First-principles data

β-GaS in P63/mmc, sheet, 3 layers / PBE+D3(BJ) / electron affinity 3.94 eV
HfZrGeSiO8 in I-4, neutral Zr-on-Hf antisite, 48-atom cell / GGA-PBEsol / mean outward shift of the defect site's first shell of neighbours 0.015 Å / largest shift of a host atom 0.017 Å
tetragonal bismuth oxyselenide in No. 139, (101) surface plane, 7.5 Å thin film / GGA-PBE / mean distance to the nearest neighbour 2.328 Å / distance between the film's outermost nuclei 5.869 Å / shortest distance between two atoms 2.172 Å
tetragonal cupric oxide in No. 131, F substituting for O, 1 of 16 replaced / GGA-PBE / lattice constant a 2.958 Å / lattice constant c 5.181 Å / mean distance from the doped site to its 4 nearest neighbours 2.092 Å / change in volume per atom 1.199 %
tetragonal copper zinc silicon selenide in No. 82, neutral Zn antisite on the Si site, 32-atom supercell, elemental reference states / GGA-PBEsol / formation energy 0.31 eV
monoclinic HfSe2Te2Zr in No. 10, freestanding sheet, 1-layer slab / r²SCAN / work function 4.98 eV
monoclinic PdS6Ta2 in No. 12, freestanding sheet, N = 2 layers / GGA-PBEsol / work function 5.64 eV
rhombohedral AlN5Sc2Y2 in No. 160, C substituting for N (next to 3 Al and 3 Y), dopant: C, 6.67% / DFT-LDA (remark: doubtful) / net spin moment of the cell 0.921 μB
ilmenite-type MnNiO3, (0001) surface plane, 13.7 Å thin film / GGA-PBEsol (remark: not the ground state; doubtful) / largest spin moment on one atom 2.842 μB
orthorhombic copper monotelluride / DFT-LDA (remark: doubtful: it includes the strain energy of another functional's geometry) / formation energy -0.04 eV/atom; vs experiment: formation enthalpy = -6 kcal/mol (298 K)
monoclinic Bi2S3Sb2Se3 in No. 8 / SevenNet-l3i5+D3(BJ) (machine-learned potential) / shear modulus (Hill average) 15.74 GPa / Young's modulus (Hill average) 40.62 GPa / highest zone-centre vibration of the computed cell 240.9 cm⁻¹
rock-salt indium nitride in No. 225, (001) surface plane, 4.7 Å thin film / GGA-PBE / density of states within about 0.2 eV of the Fermi level 0.103 states/eV per atom
orthorhombic AgLuSe2 in No. 19, (001) surface plane, 13.4 Å thin film / GGA-PBEsol / electron affinity 4.78 eV
tin diselenide, freestanding sheet / PBE+D3(BJ) / ionization energy 5.78 eV
LiAlTe2 in I-42d / GGA-PBEsol / formation energy -0.66 eV/atom
orthorhombic Mg3Se2Te in No. 36 / GGA-PBEsol / hole mass (harmonic mean over directions) 0.529 m_e / shear modulus (Hill average) 13.24 GPa / Young's modulus (Hill average) 36.09 GPa / highest zone-centre vibration of the computed cell 287.5 cm⁻¹ / energy of mixing from MgTe and MgSe in the P63mc structure 5.785 meV/atom / Poisson's ratio (Hill average) 0.363
rock-salt tin telluride, (001) surface plane, 18.9 Å thin film / GGA-PBE / calculated smallest direct gap 0.465 eV; vs experiment: bulk SnTe (NaCl type, Fm-3m): band gap = 0.18 eV (300 K)
rhombohedral Au2InSb2Sn in No. 160 / MACE-MPA-0 (machine-learned potential) (remark: doubtful: it relaxed to a cell whose proportions differ from the given one's by over 8%) / elastic constant C11 70.03 GPa / elastic constant C12 61.26 GPa / elastic constant C13 63.31 GPa / elastic constant C33 74.38 GPa / elastic constant C44 12.48 GPa
orthorhombic Mg5O6Zn in No. 65, (010) surface plane, 12.7 Å thin film / GGA-PBEsol / ionization energy 4.36 eV
tetragonal Br5ClK2W in No. 107 / GGA-PBE / density 4.020 g/cm³ / mean distance to the nearest neighbour 2.760 Å / lattice constant a 7.479 Å / lattice constant c 10.29 Å / mean distance from Cl to its nearest neighbour 2.372 Å / mean distance from Br to its nearest neighbour 2.543 Å
hexagonal Mo3NaS3 in No. 176, (0001) surface plane, 11.1 Å thin film / GGA-PBE / mean distance to the nearest neighbour 2.545 Å / distance between the film's outermost nuclei 8.889 Å / shortest distance between two atoms 2.458 Å
orthorhombic vanadium(III) oxychloride in No. 59, freestanding sheet, 1-layer slab / r2SCAN+D3(BJ) / electron affinity 5.54 eV
tetragonal strontium titanate in No. 140, Ni substituting for Ti, 1 of 8 replaced / AM05 (remark: doubtful: it includes the strain energy of another functional's geometry) / substitution energy 8.07 eV
rhombohedral Ge5SiSn2 in No. 160, neutral Ge monovacancy (site 1 of 5), 32-atom supercell, elemental reference states / SCAN (remark: doubtful: it includes the strain energy of another functional's geometry) / formation energy -0.04 eV